Computed values

CuAuRb2Se2 (C2/m) (uniaxially strained by -1% along [100]) was studied in DD-r2SCANH, where its calculated energy band gap equals 3.12 eV.